r2SCAN+rVV10 gives the etch step *NbF4 + *F → NbF5(g) (the Nb is an adatom, and takes F from the terrace) on Nb(110) bearing 0.8 terrace F per nm² (1.23 nm² cell) a Bader charge of the reacting Nb at the TS of 1.45 e.